[HISS+SOC] La2O2ClI (space group P4mm): computed E_g = 5.00 eV
[PBEsol] AuSr2 (space group I4/mcm) (remark: without LO-TO splitting): highest-frequency Γ mode without LO–TO splitting = 128 cm⁻¹
[r²SCAN] IrMo2Si3 (space group P4/mmm): c-axis resistivity scaling figure of merit (ρ_0λ) = 9.780 10⁻¹⁶ Ω m²
[LDA] hafnium germanate (space group C2221) (remark: doubtful: it includes the strain energy of another functional's geometry): E_f = -2.61 eV/atom
[r²SCAN] Be2HgMgTe4 (space group P3m1) (remark: without LO-TO splitting): highest-frequency Γ mode without LO–TO splitting = 478 cm⁻¹
[r²SCAN] Hf3C2 (space group P-3m1): density ρ = 12.50 g cm⁻³, mean distance to the closest neighbouring atom = 2.256 Å, unit cell dimension a = 3.293 Å, lattice constant c = 7.914 Å, average distance from the Hf site to its first coordination shell = 2.290 Å
[PBEsol] KRbIn2As2O (space group Cm), +0.75% shear strain between [010] and [100]: softest optical mode frequency at q = 0 (negative if unstable) = 64.92 cm⁻¹
[HLE16] Be2ZnHgS4 (space group P-42m): m_e* = 0.30 mₑ
[HSE06+BSE] BiCdRbF6 (space group P312), lattice fixed to that of RbHgBiF6: binding energy E_b of the lowest-energy direct exciton = 1.930 eV, spectral position of the lowest-energy bright exciton = 4.095 eV, refractive index at 589 nm including excitonic effects = 1.683
[PBEsol] SnGe4Se4Te (space group R3m), (0001) in-plane biaxial strain of -1.5% (remark: doubtful: it relaxed to a cell whose proportions differ from the given one's by over 8%; without LO-TO splitting): highest-frequency Γ mode without LO–TO splitting = 196 cm⁻¹
[rMS-RPBEl] Y3GeTe2 (space group P-3m1): E_f = -1.31 eV/atom
[HSE06] Ca3W2N6 (space group I4/mmm), -3.6% biaxial strain in the (001) plane: computed E_g = 0.00 eV
[PBEsol] SnAu5 (space group R32), at p = 5 GPa (remark: without LO-TO splitting): highest-frequency Γ mode without LO–TO splitting = 155 cm⁻¹
[r²SCAN] La2CaNi2 (space group Cmmm): volume = 26.7 Å3/atom
[MS0] Zn2BeMnO4 (space group I-42m): net magnetization = 0.62 μB per atom
[rev-vdW-DF2] ZnNbTi2 (space group I4/mmm) (remark: doubtful: it includes the strain energy of another functional's geometry): E_f = -0.08 eV/atom
[HSE06] ZnLaPtAu (space group R3m): density of states N(E) averaged over approximately E_F ± 0.2 eV = 0.369 states/eV per atom, mean Fermi speed = 7.194 10⁵ m/s
[r²SCAN+rVV10] GaMoNbTi (space group P4mm): computed E_g = 0.00 eV
[MACE-MPA-0 (machine-learned potential)] SnAuNi2 (space group Cmcm): softest optical mode frequency at q = 0 (negative if unstable) = 48.65 cm⁻¹
[r²SCAN] B2NP (space group P-4m2), at p = 4 GPa: computed smallest direct gap = 1.551 eV
[HSE06] Ga4As3N (space group P-43m) (remark: doubtful: it includes the strain energy of another functional's geometry): enthalpy of mixing ΔH_mix from the F-43m end members GaAs and GaN = 224.7 meV/atom
[SevenNet-0 (machine-learned potential)] KAuGe2 (space group P4/mmm) (remark: without LO-TO splitting): highest-frequency Γ mode without LO–TO splitting = 341 cm⁻¹
[PBEsol] SnNa2K2O4 (space group C2/m) (remark: doubtful): directionally averaged hole effective mass (harmonic mean) = 1.380 mₑ
[PBEsol] Si4GeSn3 (space group Pmm2): E_f = 0.12 eV/atom